{"compound": "Ga2AlP3", "space_group": "I-4m2, No. 119", "method": "DFT-PBEsol", "mean atomic volume [Å³/atom]": 20.2}